DFT results

Calculations on V_Ge near the Al2O3/Ge(001) interface (4.7 Å inside the Ge from Ge/Al2O3 interface 1 (top (001) face of Ge), site with 4 bonds to Ge) with DFT-HSE06 (remark: one site in one model; not converged with the cell's size; this method missed its lab check) yield an ε(-2/-3) − E_VBM, Ge of 0.56 eV, a CTL (-2/-3) depth below the Ge CBM of 0.11 eV, a (-2/-3) charge transition level above the a-Al2O3 VBM of 2.84 eV and a (-2/-3) charge transition level below the CBM of amorphous Al2O3 of 2.60 eV.
With DFT-HSE06, we obtain for H_i in the interfacial region of GeO2 on Ge(111) (2.9 Å into Ge from interface 1, 1 Ge bonds at q = +1, 1 Ge bonds at q = -1) (remark: one site in one model; this method missed its lab check) an ε(0/-1) − E_VBM, Ge of 0.33 eV, a CTL (0/-1) depth below the Ge CBM of 0.34 eV, a (0/-1) charge transition level above the a-GeO2 VBM of 3.61 eV and a (0/-1) charge transition level below the CBM of amorphous GeO2 of 1.58 eV.
Calculations on interstitial H near the interface of pseudomorphic Ge on Si(001) (6.8 Å into Si from interface 1, 2 Si bonds at q = +1, 1 Si bonds at q = -1) with HISS (remark: one site in one model; a metastable level in HSE06; the same calculation in HSE06 missed its lab check) yield an ε(+1/0) − E_VBM, Ge of 0.17 eV.